## [Ti(C3H5O3)(OH)(H2O)3]2+ (solvent: water), octahedral, singlet, ligand bound by 1 alcohol O and 1 carboxyl O, protonated at carboxyl O; ligand, in any protonation state: L-lactate
B3LYP-D4/C-PCM with 12 explicit outer waters results
average of the Ti–O(alcohol) bond lengths: 1.830 angstrom
average Ti–O(carboxyl) bond length: 2.193 angstrom
average Ti–O distance to the hydroxo ligands: 1.755 angstrom
mean titanium–oxygen distance for inner-sphere water ligands: 2.065 angstrom
number of H-bonds donated to outer-shell waters: 8
number of hydrogen bonds accepted from outer-sphere water molecules: 1